First-principles data

Formula, Symmetry, System, Theory, Remark, Result, lab value
Y3RuO7, C2221, "Zr substituting for Y (6-fold site), 1 in 12", hybrid DFT (HSE06), not the ground state, computed largest eigenvalue gap in the neighborhood of the Fermi level 1.477 eV; computed ε(lowest unoccupied) − ε(highest occupied) 0.064 eV; total spin moment per cell 11 μB; highest spin moment of any atom 1.819 μB, -
Mg2SiO4, Fd-3m, "Ir substituting for Mg, 1 in 8", DFT (r2SCAN), -, computed largest eigenvalue gap in the neighborhood of the Fermi level 1.135 eV; computed ε(lowest unoccupied) − ε(highest occupied) 0.000 eV, "undoped Mg2SiO4 (forsterite, Pnma): band gap 7.8 eV"
Y2ScAlN4, "C2/m, monoclinic", "substitutional hafnium impurity at the yttrium site (Hf(Y)), on 1 of 8 sublattice sites", DFT-LDA, -, computed largest eigenvalue gap in the neighborhood of the Fermi level 0.257 eV; computed ε(lowest unoccupied) − ε(highest occupied) 0.000 eV, -
Sr4N2BrI, "R-3m, rhombohedral", "neutral interstitial strontium (Sr(i)), periodic cell with 32 atoms", DFT (PBEsol), "doubtful: the moment doesn't fit the electron count, so bands are partly filled on this k-mesh", computed largest eigenvalue gap in the neighborhood of the Fermi level 1.362 eV; computed ε(lowest unoccupied) − ε(highest occupied) 0.000 eV, -
cubic Rb2TiF6, "Fm-3m, cubic", -, HSE12s, -, computed largest eigenvalue gap in the neighborhood of the Fermi level 7.913 eV; computed ε(lowest unoccupied) − ε(highest occupied) 7.913 eV, -
KNiIrCl6, "P312, trigonal", "neutral chlorine vacancy defect (v(Cl)), periodic cell with 27 atoms", DFT (PBEsol), -, computed largest eigenvalue gap in the neighborhood of the Fermi level 0.636 eV; computed ε(lowest unoccupied) − ε(highest occupied) 0.421 eV, -
HgZn3S4, "Pm, monoclinic", "neutral sulfur vacancy defect (v(S)) (site 3 of 8), periodic cell with 32 atoms", r2SCAN0, -, computed largest eigenvalue gap in the neighborhood of the Fermi level 2.981 eV; computed ε(lowest unoccupied) − ε(highest occupied) 2.981 eV, -
SrMgH4, "Cmc21, orthorhombic", "substitutional lanthanum impurity at the strontium site (La(Sr)), on 1 of 8 sublattice sites", hybrid DFT (HSE06), "doubtful: a missing or small moment may come from starting with too little spin, or none", computed largest eigenvalue gap in the neighborhood of the Fermi level 3.181 eV; computed ε(lowest unoccupied) − ε(highest occupied) 0.000 eV, -
HgO, "P3221, trigonal", "substitutional arsenic impurity at the mercury site (As(Hg)), on 1 of 12 sublattice sites", r2SCAN+rVV10, -, computed largest eigenvalue gap in the neighborhood of the Fermi level 1.321 eV; computed ε(lowest unoccupied) − ε(highest occupied) 0.000 eV, undoped HgO (Pnma): band gap 2.2 eV
Zn3Se2Te, "C222, orthorhombic", "substitutional iron impurity at the zinc site (Fe(Zn)) (next to 3 Se and 1 Te), on 1 of 12 sublattice sites", hybrid DFT (HSE06), -, computed largest eigenvalue gap in the neighborhood of the Fermi level 1.976 eV; computed ε(lowest unoccupied) − ε(highest occupied) 1.976 eV; total spin moment per cell 4 μB; highest spin moment of any atom 3.594 μB, -
AgBiSF2, Cmcm, -, LMBJ, -, computed largest eigenvalue gap in the neighborhood of the Fermi level 2.675 eV; computed ε(lowest unoccupied) − ε(highest occupied) 2.675 eV, -
CaMnGe2O7, "C2, monoclinic", "substitutional chlorine impurity at the oxygen site (Cl(O)) (site 2 of 4), on 1 of 21 sublattice sites", hybrid DFT (HSE06), -, computed largest eigenvalue gap in the neighborhood of the Fermi level 2.468 eV; computed ε(lowest unoccupied) − ε(highest occupied) 2.468 eV; total spin moment per cell 10 μB; highest spin moment of any atom 3.377 μB, -